First-principles data

compound & system & method & ground-state partial charge on aluminum from Bader analysis [e] & Δq_Bader(Al) relative to the pristine bulk [e] \\
\hline
sapphire (Al2O3) & Ge-Hf pair (GeAl–HfAl), charge -2, atom: Al with 3 O at 1.79 Å, 2.5 Å from the defect & r²SCAN & 2.42 & -0.10 \\
AlN & Ca-O pair (CaAl–ON), charge 0, atom: Al with 3 N at 1.85 to 1.89 Å and 1 O at 1.88 Å, 1.9 Å from the defect & r²SCAN & 2.41 & 0.01 \\